| Crystal | Symmetry | Method | Atomic volume [A^3/atom] |
|---|---|---|---|
| Pb₃Se₂Te | P2₁/m | PBEsol | 30 |